First-principles data

r²SCAN+D4 predicts that K2AuCuS2 (C2/m) has a CBM effective mass of 0.36 m0.